Formula  Symmetry  Method  Remark  Result
Sr2Ta2O7  Cmc21  r2SCAN meta-GGA  -  negative of the energy of reaction with solid silicon 0.78 eV per Si atom; first-step silicon uptake by weight of starting material 10.7 %
pyrochlore Gd2Ti2O7  -  r2SCAN meta-GGA  -  negative of the energy of reaction with solid silicon 0.47 eV per Si atom; first-step silicon uptake by weight of starting material 3.0 %
Ac2Ti3O9  P4/mmm  r2SCAN meta-GGA  the crystal is unstable  negative of the energy of reaction with solid silicon 1.25 eV per Si atom
corundum-type Mg4Nb2O9  -  r2SCAN meta-GGA  -  negative of the energy of reaction with solid silicon 1.74 eV per Si atom; first-step silicon uptake by weight of starting material 6.6 %
LuMg2TaO6  R3, no. 146  r2SCAN meta-GGA  the crystal is unstable  negative of the energy of reaction with solid silicon 1.14 eV per Si atom
double perovskite Sr2AlTaO6  Fm-3m, no. 225  r2SCAN meta-GGA  -  negative of the energy of reaction with solid silicon 0.69 eV per Si atom; first-step silicon uptake by weight of starting material 10.8 %
LaTaO4  Cmc21  r2SCAN meta-GGA  -  negative of the energy of reaction with solid silicon 0.78 eV per Si atom; first-step silicon uptake by weight of starting material 9.8 %